amorphous SiO2 with 4.1 OH per nm², band of the symmetric Si-Cl stretch of Cl bonded to Si (one mode per cell) at the reacting site after the step O-H* + SiCl4 → O-SiCl3* + HCl, 1.5 nm² cell; rev-vdW-DF2 (remark: such values missed their lab check in r2SCAN+rVV10; one small patch, and a learned potential made the glass; the product may have lower forms; less sure, as it couples to atoms that were held); harmonic vibrational frequency 434 cm^-1